DFT results

Na₂TiNi₂S₄ (C2/m), (010) facet, 5.2 Å slab by HSE06 → ionization energy 4.5 eV
CoB (Pnma), (110) facet, 6.5 Å slab by r2SCAN → ionization energy 5.2 eV